First-principles data

formula & space group & system & theory & remark & result \\
\hline
Mg2Fe3P & R-3m & neutral vacancy on the phosphorus sublattice (V_{P}), 24-atom cell & DFT (PBEsol) & not the ground state & density of states within about 0.4 eV of the Fermi level 0.889 states/eV per atom; spin polarisation near the Fermi level -41.29 %; net spin moment of the cell 20.55 μB; largest spin moment on one atom 1.928 μB \\
BaMnPF & P4/nmm & neutral H interstitial, 32-atom cell & DFT (PBEsol) & - & largest shift of a host atom 0.116 Å \\
CsKSiH6(110) surface & F-43m & 5.7 Å film & DFT (PBEsol) & - & electron affinity 1.93 eV \\
TiAu2 & I4/mmm & gold-site lead (Pb_{Au}), 1 in 18 & r2SCAN meta-GGA & - & lattice constant a 3.460 Å; lattice constant c 8.653 Å; mean distance from the doped site to its 10 nearest neighbours 2.914 Å; change in volume per atom 2.326 % \\
Hf2VSi2Ge & Cmmm & - & r2SCAN meta-GGA & - & volume 16.2 Å³/atom \\
Ca2AgCu4As3 & C222 & arsenic-site silicon (Si_{As}) (4-fold site), 1 in 9 & optPBE-vdW & - & density of states within about 0.4 eV of the Fermi level 0.311 states/eV per atom \\
SrPd4Ag & F-43m & - & optB86b-vdW & - & density of states within about 0.4 eV of the Fermi level 0.619 states/eV per atom \\
calcium hydride iodide (CaHI) & P4/nmm & two-dimensional crystal, 2 layers & HSE06+D3 & - & height between the outermost atoms 14.67 Å; mean spacing of the layers 9.045 Å \\